Within RPBE//r²SCAN+rVV10, the reaction H2S → SH* + H* (dissociative adsorption) on bare monoclinic HfO2(-111) (1.31 nm² cell) (remark: not checked against measurements) is found to have a binding energy of the reactant to the surface (negative if bound) of -0.24 eV, an E_rxn of the product vs. separated reactants of -0.59 eV and a reaction energy from infinitely separated reactants to the product, best site found of -0.87 eV.
Within r²SCAN on r²SCAN+rVV10 geometries, an O atom (bonded to C) of intact adsorbed CO on bare amorphous Al2O3 (coverage 0.90 per nm²) (remark: one small patch, and a learned potential made the glass; less sure, as electrons probably drifted into a level that the hole pulls down) is found to have a Q_Bader of O (final state, incl. core-hole charge) of -0.61 e and a core-hole-induced increase in the adsorbate's Bader electron count (overestimates CT) of 0.52.
Within ωB97M-V/SMD//B3LYP-D4, the reaction HCl + Sn(OH)(OSnOH) → SnCl(OH) + Sn(OH)2 in aqueous solution (1 M in pure H2O, no dissociation, no explicit solvent waters) (remark: checked against only a few measurements) is found to have a Gibbs free energy of reaction at 25 °C of -80.0 kJ mol⁻¹ and a Δ_rE (electronic) of -73.5 kJ mol⁻¹.
Within HSE06 on r²SCAN+rVV10 geometries, an (100)-oriented 180° domain boundary in polar orthorhombic Hf0.5Zr0.5O2, space group Pca2_1 (with the tetragonal pattern kept and the polar layers shifted by half a cell, cations ordered in planes that alternate along c, at -1% biaxial strain across the polar axis) (remark: not checked against measurements) is found to have an E_m of the whole wall for one step, with O retained in its cation tetrahedron of 4.3 mJ/m².